Calculated properties

AgIn$_3$As$_2$Se$_2$ in P$\bar{4}$m2, temperature: 300 | Boltzmann equation in r²SCAN (remark: without scattering by electrons) | orientation-averaged phonon thermal conductivity at room temperature from r²SCAN Boltzmann transport calculations 2.13 W/m·K | r2SCAN BTE phonon thermal conductivity κ$_{ph}$ in the direction of poorest heat conduction at room temperature 1.20 W/m·K | max/min LTC anisotropy at room temperature (DFT-r2SCAN + BTE) 2.15
Sr3Ga2As4 in C2/c, temperature: 300 | Boltzmann equation in r²SCAN | orientation-averaged phonon thermal conductivity at room temperature from r²SCAN Boltzmann transport calculations 1.54 W/m·K | r2SCAN BTE phonon thermal conductivity κ$_{ph}$ in the direction of poorest heat conduction at room temperature 1.22 W/m·K | max/min LTC anisotropy at room temperature (DFT-r2SCAN + BTE) 1.40 | average frequency-normalised phonon linewidth at room temperature (Boltzmann transport, r2SCAN) 1.90 % | wave-like tunneling fraction of the lattice thermal conductivity at room temperature from the Boltzmann transport equation with r2SCAN 12.00 %
BaMg$_2$Bi$_2$ in P$\bar{3}$m1, temperature: 300 | Boltzmann equation in r²SCAN | orientation-averaged phonon thermal conductivity at room temperature from r²SCAN Boltzmann transport calculations 6.56 W/m·K | r2SCAN BTE phonon thermal conductivity κ$_{ph}$ in the direction of poorest heat conduction at room temperature 6.17 W/m·K | max/min LTC anisotropy at room temperature (DFT-r2SCAN + BTE) 1.09 | average frequency-normalised phonon linewidth at room temperature (Boltzmann transport, r2SCAN) 0.74 % | wave-like tunneling fraction of the lattice thermal conductivity at room temperature from the Boltzmann transport equation with r2SCAN 0.61 %